Computed values

Ge2Y2Te5 (P-3m1) by rev-vdW-DF2 -> computed widest band gap in the vicinity of the Fermi level 0.912 eV, computed highest occupied to lowest unoccupied eigenvalue gap 0.912 eV